Simulation summary

Compound; Case; Functional; Remark; Segregation energy from the same defect in bulk CuAl2 (negative if bound) [eV]
diffusion of the interstitial H along the coincidence interface of Al-terminated θ-CuAl2(001) with Ta-terminated WC-type TaN(0001); matched at 3:15 surface cells, rotated by 15°, TaN strained by 0.1% and -3.7%; r²SCAN; "this method missed its lab check; an idealized interface"; -0.35